Computed values

## ordered GaSe0.5S0.5, free-standing 2D crystal
PBE+D3(BJ) results
a-axis lattice constant: 3.692 Å
average distance from each atom to its closest neighbor: 2.420 Å
separation of the outermost nuclei along the surface normal: 4.750 Å